Formula	Space group	Theory	Widening of HSE06's gap by G0W0 [eV]
Hg3Te2Cl2	I213	derived from G₀W₀@HSE06	0.60